Calculated properties

InGaZnO$_{4}$ (amorphous), 13 non-hydroxyl O atoms (those within 4 Å of the defect) at interstitial H (charge +1; as a hydroxyl; nearest metals In at 2.5 Å, Zn at 2.5 Å, Zn at 2.5 Å, Ga at 2.8 Å and Zn at 3.1 Å) by r²SCAN (remark: not checked against measurements; a learned potential made the glass; without the cell's charged background, about 0.2 eV higher per unit of positive charge) -> initial-state ⟨E$_{B}$(defect) − E$_{B}$(no defect)⟩ for the O 1s level of the same atoms 0.13 eV
amorphous Ga2O3, 13 O atoms (those within 4 Å of the defect) at an O vacancy (charge +2; the missing O was bonded to 3 Ga; nearest metals Ga at 1.7 Å, Ga at 2.0 Å, Ga at 2.8 Å, Ga at 3.3 Å and Ga at 3.3 Å) by r²SCAN (remark: not checked against measurements; a learned potential made the glass; includes a lasting rearrangement of the glass; without the cell's charged background, about 0.2 eV higher per unit of positive charge) -> initial-state ⟨E$_{B}$(defect) − E$_{B}$(no defect)⟩ for the O 1s level of the same atoms 0.18 eV